perovskite BaZrO3 with 1 Al for Zr and 1 Ta for Zr in 8 formula units (lowest arrangement found, stress-free, space group Pm-3m) was studied in r2SCAN+rVV10 (remark: not checked against measurements), where its Zr effective coordination number equals 6, its max. Zr displacement from ideal site equals 0.00 Å, its ⟨Al–X⟩ bond length equals 2.006 Å, its d_min of Al bonds equals 2.006 Å, its Al effective coordination number equals 6 and its max. Al displacement from ideal site equals 0.00 Å.

Within r2SCAN+rVV10, perovskite BaZrO3:Y,Nb (1 Y_Zr + 1 Nb_Zr per 8 f.u.) (lowest-energy configuration found, relaxed to zero stress, space group P4/m) (remark: not checked against measurements) is found to have a Zr effective coordination number of 6, a max. Zr displacement from ideal site of 0.00 Å, a ⟨Nb–X⟩ bond length of 2.002 Å, a d_min of Nb bonds of 1.952 Å, a Nb effective coordination number of 5.9 and a max. Nb displacement from ideal site of 0.00 Å.